Simulation summary

Q: What does DFT-HSE06 give for Sc2SeTe2 in R-3m (+1.5% shear strain between [1-100] and [11-20])?
A: The computed smallest direct gap is 1.699 eV.

Task: estimate the DFT-HSE06 result for 9R-BaO3Ru (remark: doubtful: the average over energy may be far from the value at the Fermi level itself, and can even change the other way).
Answer: density of states within about 0.4 eV of the Fermi level 0.355 states/eV per atom

Task: estimate the optPBE-vdW result for LiSb4Y2 in P-4m2 (constrained to the Y2ZnSb4 lattice).
Answer: density of states within about 0.2 eV of the Fermi level 0.400 states/eV per atom

Q: What does N12 give for C2N4V3Zr3 in P3m1?
A: The energy of formation is -1.02 eV/atom.

Q: What does DFT (LDA) give for Cu5Rh in Cmmm (+1.8% shear deformation between [100] and [001])?
A: The density of states within about 0.2 eV of the Fermi level is 0.472 states/eV per atom.

Q: What does DFT-r2SCAN give for Cd2Pb2S5Sn in R3m (remark: without LO-TO splitting)?
A: The top optical phonon is 254 cm-1.

Task: estimate the GAM result for Al2SSe in R3m.
Answer: mean electron mass 0.52 m_e

Q: What does PET-MAD-S 1.6 (machine-learned potential) give for LiOsSnV in F-43m?
A: The volume is 14.9 Å³/atom.

Task: estimate the TM result for Cu2O2Pb in I41/amd.
Answer: hole mass (harmonic mean over directions) 0.891 m_e

Q: What does DFT-HSE06 give for Bi2BrInO4 in P4/mmm?
A: The energy of formation is -1.28 eV/atom.

Task: estimate the DFT-HSE06 result for Cu3VY2 in R-3m (constrained to the Y2VIr3 lattice).
Answer: computed band gap 0.00 eV

Task: estimate the DFT-HSE06 result for GeS2 in I-42d (+2.4% uniaxial strain along [110]).
Answer: computed smallest direct gap 3.980 eV, energy relative to the unstrained cell 0.945 meV/atom and uniaxial stress, positive in tension 0.560 GPa

Q: What does DFT-HSE06 give for GaMgPd2 in P4/mmm?
A: The elastic constant C13 is 120.3 GPa, the elastic constant C33 is 134.4 GPa, the elastic constant C44 is 61.31 GPa, the Poisson's ratio (Hill average) is 0.384, the longitudinal speed of sound in a polycrystal is 4.466 km/s and the transverse speed of sound in a polycrystal is 1.938 km/s.

Q: What does DFT-r2SCAN give for Pt3Ti2 in C2/m?
A: The mean distance from the Pt site to its 12 nearest neighbours is 2.798 Å.

Task: estimate the PET-OMat-S (machine-learned potential) result for Co2IrTi3 in P4/mmm.
Answer: lowest optical phonon at the zone centre (negative if imaginary) 85.12 cm⁻¹

Task: estimate the optB88-vdW result for TiMoN in P4/nmm.
Answer: lowest optical phonon at the zone centre (negative if imaginary) 127.3 cm⁻¹